- Pb4Sn2Se5Te (P3m1): DFT-PBEsol lowest optical phonon frequency at Γ (imaginary shown as negative) 27.71 cm-1
- LaInAl2O6 (R32): DFT-PBEsol volume 10.5 Å³ per atom
- Li3MgO (Pm-3m): r2SCAN+rVV10 density of states within about 0.2 eV of the Fermi energy 0.439 states/eV per atom
- YNbSe4 (C2/c): DFT-r2SCAN volume 24.9 Å³ per atom
- SrMg3PbN4 (Cm), [001] axis strained uniaxially by -1.5%: DFT-r2SCAN distance from N to its farthest first-shell neighbor 2.292 Å, average transverse strain 0.384 %
- Pt3Co5Pd2 (P3m1), in the unit cell of Fe3Co5Pd2: DFT-PBEsol net magnetization 1.04 Bohr magnetons per atom
- Mg2V3O8 (C2/m): WC net magnetization 0.08 Bohr magnetons per atom
- Na3Al3Ga2N6 (P-6): SevenNet-l3i5 (machine-learned potential) enthalpy of formation -0.19 eV atom⁻¹
- CsKS (Pnma): SCAN effective mass of electrons 0.31 m_e
- Ge5SSe3Te (I4mm): DFT-PBEsol (remark: doubtful: the gap is so narrow that the bands may be crossed or inverted) calculated bandgap energy 0.09 eV
- SrPb3 (Pm-3m): DFT-HSE06 (remark: doubtful) density of states within about 0.2 eV of the Fermi energy 0.304 states/eV per atom, ⟨vF⟩ 4.929 10⁵ m/s
- ZrNbMo2Si2 (Pmn2_1): DFT-PBEsol volume 15.8 Å³ per atom
- Pb5Sn2Se7 (Immm), ordered, space group Immm, 29% unlike pairs: SOGGA11 volume 27.6 Å³ per atom
- MoFe4Au (F-43m), biaxially strained by +2% in the (001) plane: DFT (LDA) (remark: doubtful) density of states within about 0.2 eV of the Fermi energy 0.981 states/eV per atom, spin polarization ratio near the Fermi energy -25.20 %, maximum spin magnetic moment on a single atom 1.589 μ_B
- CsHBr2 (I4/mcm), +0.75% [110]/[001] shear strain: DFT-r2SCAN calculated bandgap energy 5.25 eV
- PuRh2 (Fd-3m): DFT-PBEsol enthalpy of formation -0.60 eV atom⁻¹ [experimental value: formation enthalpy = -180 kJ/mol (298 K, Knudsen effusion mass spectrometry)]
- cubic LaGaO3: DFT-r2SCAN effective mass of electrons 0.60 m_e
- Ag4Al3GaTe8 (Cm), -4.5% uniaxial strain along [001], other dimensions held: AM05 calculated bandgap energy 0.00 eV
- trirutile-type Li2TiF6, biaxially strained by +0.8% in the (100) plane: HSE12 calculated minimum direct energy gap 7.343 eV
- LaYSc2O6 (P4/mmm): GW (G0W0 from HSE06) calculated minimum direct energy gap 4.217 eV
- Mg2Sc6N (Fm-3m): DFT-HSE06 Poisson's ratio (Voigt–Reuss–Hill average) 0.195, polycrystalline longitudinal elastic wave velocity vl 6.732 km s⁻¹, S-wave velocity of the polycrystalline material 4.144 km s⁻¹, elastic-constant Debye temperature TD 491.9 K
- Mg2Zn4Se5S (P1): r2SCANh calculated bandgap energy 2.78 eV
- C6H6AlIO2 (P-1), under 2 GPa: HSE06+D3 calculated bandgap energy 3.81 eV
- ilmenite-type ZnTiO3, [0001] axis strained uniaxially by +1%: DFT-r2SCAN volume 10.4 Å³ per atom